DFT results

In₄Ga₃As₃Sb₄ (space group P1), point defect Zn_In (site 1 of 4), 1 out of 8 | PET-OMAD-S (machine-learned potential) | ΔE_sub 0.21 eV
Ti₃AuH₃ (space group Pm3̄n), point defect Mo_Ti, 1 out of 12 | MS0 (remark: doubtful: it includes the strain energy of another functional's geometry) | ΔE_sub 1.40 eV
TaPd (space group P4/nmm), point defect Y_Pd, 1 out of 16 | PET-OMat-S (machine-learned potential) | ΔE_sub 2.06 eV
LaPt₄Ag (space group F4̄3m), point defect Cu_Pt, 1 out of 16 | PBEsol (remark: doubtful) | ΔE_sub 0.54 eV
ordered Ga₀.₄Al₀.₆P₀.₈Sb₀.₂ (space group Imm2), point defect S_P (site 3 of 4), 1 out of 12 | SevenNet-0+D3(BJ) (machine-learned potential) | ΔE_sub -0.58 eV
Si₄CGe₃ (space group P3m1), point defect Sn_C, 1 out of 4 | PET-OMat-S (machine-learned potential) | ΔE_sub -2.70 eV
La₇Pt₂Te₂ (space group Imm2), point defect K_La (3-fold site), 1 out of 21 | HSE06 | ΔE_sub 1.32 eV
1T-HfTe2 (space group P-3m1), W substituting for Hf, 1 in 9 | LDA (remark: doubtful: it includes the strain energy of another functional's geometry) | ΔE_sub 3.09 eV
Ba₂CuO₃ (space group Immm), point defect Al_Cu, 1 out of 5 | PBEsol | ΔE_sub -3.64 eV
In₄Ga₃As₆Sb (space group Cm), point defect Se_As (site 2 of 6), 1 out of 18 | r2SCAN+D3(BJ) (remark: doubtful) | ΔE_sub 0.11 eV
Ga₅AlAsSb₅ (space group Pm), point defect Sn_Ga (site 5 of 5), 1 out of 20 | HSE06 (remark: doubtful) | ΔE_sub 0.92 eV
orthorhombic PtSi (space group Pnma), Li substituting for Pt, 1 in 16 | PBEsol | ΔE_sub 1.02 eV